With PET-OMat-S (machine-learned potential), we obtain for Ta5Fe (P4/mmm, #123) (-2.4% (100) biaxial strain) a volume per atom of 16.7 Å3/atom. Calculations on RuPtGaGe (F-43m, #216) with GGA-PBEsol yield an E_form of -0.24 eV per atom.